Computed values

crystal  space group  system  functional  remark  result
Ta3VFe4P4  Pm  -  PET-OMat-S (machine-learned potential)  -  bulk modulus 252 GPa
HfPd2Cu  Pmmn  (100) surface, 6.8 Å film  r2SCAN  -  work function 4.3 eV
Sr4HfO6  R-3c, rhombohedral  H_i^0 center, 44-atom simulation cell, with respect to the elemental phases  SOGGA11  doubtful: it includes the strain energy of another functional's geometry  formation energy 2.9 eV
MgZrAu6  C2/m  neutral Au-on-Zr antisite, 32-atom cell, from the pure elements  r2SCAN+SOC  doubtful: it includes the strain energy of another functional's geometry  formation energy 2.4 eV
Nb6WIr  Amm2  -  rev-vdW-DF2  -  density of states within about 0.4 eV of the Fermi level 0.677 states/eV per atom
half-Heusler ThRhSb  -  V_Th^0 center, supercell of 24 atoms  PBEsol  -  computed widest gap near the Fermi level 0.525 eV; computed gap between filled and empty levels 0.000 eV
In2Al3P3Sb2(11-20) surface  R3m, rhombohedral  t_film = 8.3 Å  HISS  -  computed smallest direct gap 2.019 eV
Pd2CuSn4(0001) surface  R-3m, rhombohedral  t_film = 9.0 Å  r2SCAN  -  density of states within about 0.2 eV of the Fermi level 0.589 states/eV per atom
rock-salt PbSe  Fm-3m  neutral Se vacancy, 32-atom cell, Pb-rich  MACE-MPA-0 (machine-learned potential)  -  formation energy 0.9 eV
Hf3SiC  Cmcm, orthorhombic  -  BEEF-vdW  doubtful: it includes the strain energy of another functional's geometry  formation energy -0.8 eV/atom
Sr2CaCu3O6  C2/m, monoclinic  -  HSE06  -  formation energy -1.7 eV/atom
BiCo2F9  P321, trigonal  O_F center (next to 1 Co), 1 out of 27  r2SCAN+rVV10  not the ground state  net spin moment of the cell 23 μB; largest spin moment on one atom 3.183 μB
Mg3ZrPd4  P4/mmm, tetragonal  Zr_Pd^0 center (8-fold site), 32-atom simulation cell, with respect to the elemental phases  mBEEF  doubtful: it includes the strain energy of another functional's geometry  formation energy 2.8 eV
CdBeHg2Te4  I-42m, tetragonal  -  vdW-DF2  -  elastic constant C44 17.86 GPa; highest zone-centre vibration of the computed cell 342.3 cm⁻¹; energy of mixing from CdHg3Te4 and CdBe3Te4 in the I-42m structure 8.343 meV/atom; Poisson's ratio (Hill average) 0.316; longitudinal speed of sound in a polycrystal 2.860 km/s; transverse speed of sound in a polycrystal 1.482 km/s
CaP4  P21/c  neutral P vacancy (4-fold site), 30-atom cell  PBEsol  doubtful: the moment doesn't fit the electron count, so bands are partly filled on this k-mesh  net spin moment of the cell 0.555 μB; largest spin moment on one atom 0.107 μB
AlNbC2  R-3m, rhombohedral  -  LDA  -  density of states within about 0.2 eV of the Fermi level 0.194 states/eV per atom; mean Fermi velocity 6.606 10⁵ m/s
ScCoP(010) surface  Pnma, orthorhombic  t_film = 7.4 Å  PBEsol  -  surface energy 2.3 J/m2
InGaSb2  Pmn21  (110) surface, 8.7 Å film  LDA  -  electron affinity 4.3 eV
ZrCoGe(100) surface  P4/nmm, tetragonal  t_film = 13.3 Å  LDA  -  density of states within about 0.2 eV of the Fermi level 0.768 states/eV per atom
Hf3ZrS4Te4  Pm  -  rev-vdW-DF2  -  volume 26 Å³/atom
CaMgYZn(110) surface  F-43m, cubic  t_film = 7.8 Å  r2SCAN+SOC  -  surface energy 0.9 J/m2
Zn4STe3  I-42m  (100) surface, 5.9 Å film  HSE06  -  ionization energy 6.0 eV
W4C3Si  P6_3/mmc, hexagonal  -  MACE-MPA-0 (machine-learned potential)  -  formation energy 0.1 eV/atom
Zr5Ti3Co2Ag6  I4mm  -  r2SCAN  -  density of states within about 0.4 eV of the Fermi level 0.897 states/eV per atom; spin polarisation near the Fermi level 19.42 %; largest spin moment on one atom 1.428 μB; energy of mixing from Ti4CoAg3 and Zr4CoAg3 in the P4/mmm structure 2.354 meV/atom
Ca2RhZn3(10-10) surface  P6_3/mmc, hexagonal  t_film = 4.6 Å  PBEsol+DMFT  -  computed band gap 0.0 eV
HfTi2MoN4(11-20) surface  P-3m1, trigonal  t_film = 4.4 Å  optB88-vdW  -  density of states within about 0.2 eV of the Fermi level 0.799 states/eV per atom
SrLaPt2P2  P6_3/mmc, hexagonal  P_Pt^0 center, supercell of 36 atoms  r2SCAN+D3(BJ)  -  density of states within about 0.4 eV of the Fermi level 0.303 states/eV per atom
Ga2BAs2Sb(100) surface  Imm2, orthorhombic  t_film = 5.8 Å  HSE06  -  electron affinity 4.7 eV
SnGe2Si4  C2, monoclinic  -  MS-B86bl  -  computed widest gap near the Fermi level 0.296 eV; computed gap between filled and empty levels 0.296 eV
CoI3  R-3, rhombohedral  -  TM  -  computed band gap 0.9 eV
Au7CdInGa2  C2, monoclinic  -  PBEsol  -  formation energy -0.1 eV/atom
ordered Sb2Se0.5Te2.5  P2/m, monoclinic  -  LDA  -  formation energy -0.1 eV/atom